r2SCAN+rVV10 run on polar Pca2₁ HfO₂ with anion-site N at 6.25% and charge-compensating O vacancies at 3.12% of the O sites, no external stress, supercell composition Hf₃₂O₅₈N₄ finished: density = 10.487 g/cm³, effective polar phonon frequency = 288 cm-1
r2SCAN+rVV10 run on tetragonal (P42/nmc) Hf0.5Zr0.5O2 with Y on 6.25% of the cation sites and compensating vacancies on 1.56% of the O sites, clamped to the polar phase's (001) plane at +3% biaxial strain, in its own lowest orientation, one quasi-random Hf15Zr15Y2O63 cell (remark: the tetragonal cell is distorted, and is tetragonal only on average) finished: density = 7.617 g/cm³, effective polar phonon frequency = 256 cm-1